cubic Y₂O₃, Vac_Y–Hf_Y complex, charge -1, spin 1/2, on the Y site with 6 O at a mean 2.28 Å and the Y site with 6 O at a mean 2.28 Å, about C1 symmetry, nucleus: Y with 6 O at 2.21 to 2.37 Å, 2.28 Å from the atom with the most spin by DD-PBE0 on HSE06 geometries (remark: this charge is never the stable one; the isotropic part lacks core polarization) -> ⁸⁹Y Fermi contact coupling a_iso 7.63 MHz, Y-89 axial HFCC b (A∥ = a_iso + 2b) -0.17 MHz